## Al4Si2SeS (I-4)
MS-PBEl results
mean electron mass: 0.41 m_e

## Ta3WS6Se2 (Imm2), neutral Se-on-S antisite (next to 2 Ta and 1 W), 24-atom cell
rVV10 results
density of states within about 0.4 eV of the Fermi level: 0.552 states/eV per atom

## calcium hafnate (Cmcm), sodium dopant on a calcium site (NaCa) (4-fold site), 1 in every 8 substituted
DFT (PBEsol) results
substitution energy: 4.74 eV

## TiSnS4 (P3m1), neutral S-on-Sn antisite (site 2 of 2), 36-atom cell
r2SCAN+D3(BJ) results
mean outward shift of the defect site's first shell of neighbours: -0.108 Å
largest shift of a host atom: 0.112 Å

## Sr3CoRuO6 (R-3c), tantalum dopant on a ruthenium site (TaRu), 1 in every 4 substituted
SCAN+rVV10 results
net spin moment of the cell: 17 μB
largest spin moment on one atom: 2.550 μB

## Pd8Au3 (C2/m), platinum dopant on a gold site (PtAu) (next to 12 Pd), 1 in every 9 substituted
DFT (PBEsol) results
substitution energy: 0.19 eV

## Sc2GeTe4 (100) surface (I-4m2), thickness t = 8.7 Å
r2SCAN meta-GGA results
ionization energy: 4.85 eV

## Hf8Si (100) surface (I4/mmm), thickness t = 9.3 Å
DFT (PBEsol) results
surface energy: 2.05 J/m2

## RuPtNi2 (P4/mmm)
PET-OMat-S (machine-learned potential) results
energy of formation: 0.02 eV/atom

## Sr2La2O5 (001) surface (Cmce), thickness t = 10.2 Å
r2SCAN meta-GGA results
surface energy: 1.40 J/m2

## MgMnBi2S4Cl2 (010) surface (C2/m), thickness t = 7.7 Å
r2SCAN+rVV10 results
remark: not the ground state
calculated band gap: 1.81 eV

## PdNiCu4, (110) film, about 9 Å thick, with Au for the outermost Cu
DFT (PBEsol) results
work function: 5.31 eV